r2SCAN+rVV10 gives an isolated In atom on suspended defect-free single-layer 2H-MoS₂, strained 6% biaxially in tension (at the first-order saddle point of the penetration path) a distance from the sheet's mid-plane of 1.95 Å, a QB(In) of 0.86 e, a local magnetic moment on the In atom from Hirshfeld partitioning of 0.10 μB, a total magnetic moment of 1 μB, a d_min(In–S) of 2.42 Å and a d_min(In–Mo) of 2.96 Å.